DFT results

## Al2Co (#10), (001) face, t_film = 6.3 Å
MACE-MPA-0 (machine-learned potential) results
surface energy: 1.65 J/m²

## scheelite-type WPbO4 (#88), (001) face, t_film = 9.0 Å
DFT (PBE) results
surface energy: 0.31 J/m²

## KCsS (#216), (110) face, t_film = 5.5 Å
DFT (r2SCAN) results
remark: doubtful: it includes the strain energy of another functional's geometry
surface energy: 0.17 J/m²

## PdNiSi2 (Pmn21), (100) surface, 10.2 Å film
MACE-MPA-0 (machine-learned potential) results
surface energy: 1.54 J/m²